compound  symmetry  system  functional  remark  result
the reaction MoO2(C2H5)Cl* → MoO2(C2H4)Cl* + H* on Mo(110)  -  -  optB88-vdW//rev-vdW-DF2  the same calculation in rev-vdW-DF2 missed its lab check  barrier height from the adsorbed reactant to the transition state 0.73 eV
C overlayer of adatoms on Al-terminated Al3Ta(110)  -  1.4 nm² cell  rev-vdW-DF2  not checked against measurements; the surface itself rearranges; lies above a mixture of thinner and denser layers in rev-vdW-DF2  average formation energy per adsorbed species at 2.2 per square nanometre, relative to CH4 and H2 in the gas phase 2.47 eV; average formation energy per adsorbed species at 4.3 per square nanometre, relative to CH4 and H2 in the gas phase 2.31 eV; average formation energy per adsorbed species at 6.5 per square nanometre, relative to CH4 and H2 in the gas phase 2.17 eV; average formation energy per adsorbed species at 8.6 per square nanometre, relative to CH4 and H2 in the gas phase 2.09 eV
gaseous MgI2  -  name: magnesium diiodide  ωB97M-V//ωB97X-D3(BJ)  -  weight of Mg-centered 3s orbitals in the relaxed anion's excess-electron orbital 59 %; weight of I-centered 5p orbitals in the relaxed anion's excess-electron orbital 20 %; excess-electron orbital weight outside the occupied free-atom shells (relaxed anion) 18 %; rms radius of the added electron's orbital at the anion equilibrium geometry 2.5 angstrom
tetragonal MgPd5P  P4/mmm  -  PBEsol + Boltzmann transport  the same calculation in r2SCAN missed its lab check  EMFP at 295 K, ∥ a (ρλ product / phonon-limited resistivity) 15.5 nm; phonon-limited electron mean free path at 295 K along the c axis, calculated as ρλ divided by the phonon-limited resistivity 15.0 nm; electron mean free path along [100], weighted by contribution to the current, at 295 K 18.2 nm; electron mean free path along [001], weighted by contribution to the current, at 295 K 16.5 nm
clean W(110)  -  reaction aniline → C6H6N* + H* (by C-H scission), 1.13 nm² cell  optB88-vdW//r2SCAN+rVV10  r2SCAN+rVV10 missed its lab check on barriers  E_TS − E_IS, with the adsorbed state as initial state (IS) 0.90 eV; transition-state energy relative to the separated reactants -2.01 eV
Σ17 (223)[1-10] symmetric tilt grain boundary in CsCl-type NiAl  -  -  LAK + Landauer transport  the same calculation in r2SCAN missed its lab check on pure metals' clean boundaries  specific resistance 0.667 fΩ m²; ⟨R⟩, average electron reflection probability 41.5 %; G/A (Landauer) 0.6230 ×10¹⁵ S/m²
a-InGaZnO4 (low density, 4.75 g/cc)  -  O atom (bonded to 2 In, 1 Ga and 1 Zn; 2.87 Å from the defect) at an O vacancy (charge +2; the missing O was bonded to 1 In, 1 Ga and 1 Zn; nearest metals Ga at 2.1 Å, In at 2.5 Å, Zn at 2.5 Å, In at 3.3 Å and Ga at 3.4 Å)  HSE06 on r2SCAN geometries  such values missed their lab check; a learned potential made the glass  electric quadrupole coupling constant C_Q of the O-17 nucleus 3.67 MHz
gaseous Rh(OH)2  -  name: dihydroxorhodium  binary-encounter-Bethe (BEB) theory on Hartree-Fock orbitals with an ωB97M-V threshold  not checked against measurements; Hartree-Fock's electronic state may differ from DFT's  total electron-impact ionization cross section at the peak 8.38 Å²; electron kinetic energy at the ionisation cross-section peak (E_peak) 92 eV
gas-phase reaction Rh(cod)Cp → Rh(cyclo[CH2CH2CHCHCH2CHCHCH])Cp + H  -  cod: 1,5-cyclooctadiene  PBE0-D3(BJ)  not checked against measurements  molar reaction enthalpy at 298 K 357.6 kJ/mol; reaction entropy change, ΔS_r, at 298 K and 1 bar 122 J/(mol K)
native oxide of molybdenum, modeled as amorphous MoO3 with 4.1 OH per nm²  -  reaction O-H* + RuO4 → O* and (RuO4·H)*, 1.46 nm² cell  r2SCAN+rVV10  not checked against measurements; one patch of a glass that a learned potential made  energy of the adsorbed products relative to the separated reactants 0.45 eV
amorphous Si3N4 with 4.3 NH2 and 4.3 NH per nm²  -  surface N atom (bonded to 2 H and Si, and to In of the adsorbate; 0.9 Å below the adsorbate-free surface's top heavy atom) beside intact adsorbed InMe3, coverage 0.86 per nm²  r2SCAN on r2SCAN+rVV10 geometries  one small patch, and a learned potential made the glass; the surface is metastable, as it has a lower form; at best metastable, as a reacted form is lower  N Bader charge (ground state) -1.59 e; Bader atomic charge q(N) in the core-hole final state, hole charge counted -1.44 e
CH3CH2CH2(a) → CH3CHCH2(a) + H(a) on the Ru(0001) facet  -  -  harmonic transition-state theory on optB88-vdW//rev-vdW-DF2  the same calculation in rev-vdW-DF2 missed its lab check on barriers  log10 k_f(200 °C) in s⁻¹ 11.8; log10 k_f(300 °C) in s⁻¹ 12.0; log10 k_f(400 °C) in s⁻¹ 12.1; log10 of the backward rate constant in site⁻¹ s⁻¹ at 300 °C and unit coverages 7.3
Mn5Si3-type Y5Si3  -  r2SCAN structure  LAK  -  areal ballistic conductance for transport normal to the (0001) plane 0.197 ×10¹⁵ S/m²; areal ballistic conductance for transport normal to the (10-10) plane 0.159 ×10¹⁵ S/m²; areal ballistic conductance for transport normal to the (11-20) plane 0.159 ×10¹⁵ S/m²; areal ballistic conductance for transport normal to the (10-11) plane 0.191 ×10¹⁵ S/m²
amorphous mixed oxide of indium, gallium and zinc in the atomic proportions 1:3:2  -  Zn atom (neighbours O at 2.02, 2.07, 2.08, 2.13, 2.19 and 2.33 Å; nearest metal Ga at 2.87 Å), defect-free, quenched sample 2  r2SCAN  not checked against measurements; a learned potential made the glass  Zn 1s XPS binding energy shift (initial-state approximation) referenced to the mean of all Zn sites in the defect-free film -0.47 eV
the gas-phase dissociation GaMe(AsH3)⁺ → GaMe + AsH3⁺  -  -  ωB97M-V//ωB97X-D3(BJ)  not checked against measurements  ΔE of dissociation at 0 K 2.69 eV
gas-phase dissociative ionization e⁻ + IrCp(thf) → IrCp + THF⁺ + 2 e⁻  -  thf: tetrahydrofuran  PBE0-D3(BJ)//ωB97X-D3(BJ)  not checked against measurements; a ground state's spin is unsure  minimum energy thermochemically required for the reaction at 0 K 10.23 eV
gas-phase reaction Sb(OtBu)3 → Sb(OtBu)2 + OtBu  -  -  ωB97M-V//PBE0-D3(BJ)  not checked against measurements  bond dissociation enthalpy, ΔH_298 322.1 kJ/mol; Δ_rG (298 K, 1 bar) 261 kJ/mol; Δ_rG (500 K, 1 bar) 217 kJ/mol; Δ_rG (700 K, 1 bar) 174 kJ/mol
the gas-phase dissociative electron attachment e⁻ + PdCl2(PMe3) → PdCl2⁻ + PMe3  -  -  PBE0-D3(BJ)//ωB97X-D3(BJ)  not checked against measurements  minimum energy thermochemically required for the reaction at 0 K -0.84 eV
cubic AlAs  -  sulfur substitutional on arsenic (SAs), charge +1, no free-carrier scattering, 1e20 defects/cm³, 300 K, relaxation-time approximation  r2SCAN + T-matrix and Boltzmann transport  this method missed its lab check on dopants that give free carriers; the defect's scattering is probably a little low  frequency up to which the spectral thermal conductivity integrates to 50% of κ_lat 2.0 THz; phonon mean free path (MFP) at which cumulative κ reaches 50% of the total 370 nm
a-SiO2 (4.1 OH/nm²)  -  CF3COOH adsorbed, 1.45 nm² cell  ωB97M-V//r2SCAN+rVV10  not checked against measurements; one patch of a glass that a learned potential made; the slab has a lower form  E_ads of the molecule (negative = bound) -0.98 eV
amorphous mixed oxide of indium, gallium and zinc in the atomic proportions 4:2:3  -  O atom (bonded to 3 In and 1 Zn; 3.31 Å from the defect) at interstitial H (charge +1; as a hydroxyl; nearest metals In at 2.6 Å, In at 2.7 Å, Zn at 2.9 Å, In at 3.2 Å and In at 3.3 Å)  r2SCAN  not checked against measurements; a learned potential made the glass; without the cell's charged background, about 0.2 eV higher per unit of positive charge; with the core hole its sign may differ  O 1s XPS binding energy shift (initial-state approximation) referenced to the mean of all O sites in the defect-free film 0.11 eV; initial-state contribution to the O 1s binding energy shift, referenced to the same atom with no defect present 0.08 eV
transition state for HF + Si(NH2)4 → NH3 + SiF(NH2)3 in the gas phase  -  singlet path; second reactant: a molecular model of an amino group; surface modeled: silicon nitride  ωB97X-D3(BJ)  -  breaking H–F bond length 1.37 angstrom; Mayer bond order (MBO) of the H–F bond being broken 0.28; breaking Si–N bond length 1.86 angstrom; Mayer bond order (MBO) of the Si–N bond being broken 0.81; H···N separation in the nascent bond 1.12 angstrom; MBO(H···N) for the bond being formed 0.72
AlH(N(CH3)3) on the Al/Rh-terminated RhAl(110) surface  -  -  rev-vdW-DF2  -  Bader charge on the adsorbate (net) 1.25 e; work function change upon adsorption at one adsorbate per 1.01 nm² -2.35 eV; largest harmonic frequency of the adsorbed species 3041 cm⁻¹
gas-phase dissociative electron attachment e⁻ + CoCp(OH2) → CoCp⁻ + H2O  -  -  PBE0-D3(BJ)//ωB97X-D3(BJ)  not checked against measurements; a structure keeps a stray imaginary mode  minimum energy thermochemically required for the reaction at 0 K 0.01 eV